Calculated properties

| Compound | Symmetry | Case | Method | Calculated direct band gap [eV] |
|---|---|---|---|---|
| ScIn2GaN4 | C2/m, #12 | (010) biaxial strain, ε = +3% | optB86b-vdW | 0.744 |